DFT results

We ran PBEsol on HSE06 geometries on Si on La's site next to Zr on La's site in hexagonal La2O3 (space group P-3m1) (charge +1, spin 1/2, about Cs symmetry, nucleus: La with 7 O at 2.37 to 2.72 Å, 5.76 Å from the atom with the most spin, mean of 2 alike) (remark: hardly checked against measurements for such a metal; this charge is never the stable one; the isotropic part lacks core polarization) and found that its isotropic part of the ¹³⁹La hyperfine tensor is 10.5 MHz and its axial component T of the ¹³⁹La A-tensor (A∥ = a_iso + 2T) is 0.27 MHz. When Ga on Hf's site next to La on Hf's site in HfZrO4 (space group Pc) (polar orthorhombic phase, Hf and Zr in alternate (001) planes, charge -1, spin 1/2, about C1 symmetry, nucleus: La with 8 O at 2.31 to 2.93 Å, part of the defect, 4.48 Å from the atom with the most spin) is calculated with PBEsol on HSE06 geometries (remark: this charge is never the stable one; the isotropic part lacks core polarization), the isotropic part of the ¹³⁹La hyperfine tensor is 73.0 MHz and the axial component T of the ¹³⁹La A-tensor (A∥ = a_iso + 2T) is 26.6 MHz. When a La atom occupying a Zr lattice site next to a Ta atom occupying a Zr lattice site (LaZr–TaZr) in monoclinic ZrO₂ (charge -1, spin 1/2, about C1 symmetry, nucleus: La with 7 O at 2.27 to 2.46 Å, part of the defect, 3.38 Å from the atom with the most spin) is calculated with r2SCAN on HSE06 geometries (remark: hardly checked against measurements for such a metal; the isotropic part lacks core polarization), the isotropic part of the ¹³⁹La hyperfine tensor is -1.17 MHz and the axial component T of the ¹³⁹La A-tensor (A∥ = a_iso + 2T) is 0.57 MHz. When La on Hf's site next to Y on Hf's site in HfO2 (space group Pca21) (charge -1, spin 1/2, about C1 symmetry, nucleus: La with 8 O at 2.29 to 3.08 Å, part of the defect, 2.29 Å from the atom with the most spin) is calculated with hybrid DFT (HSE06) (remark: this charge is never the stable one; the electron may be partly the host's own; the isotropic part lacks core polarization), the isotropic part of the ¹³⁹La hyperfine tensor is 148 MHz and the axial component T of the ¹³⁹La A-tensor (A∥ = a_iso + 2T) is 55.4 MHz.